Computed values

Ba2Li2PSb (P-6m2)
functional: r2SCAN
effective mass of electrons: 0.41 m₀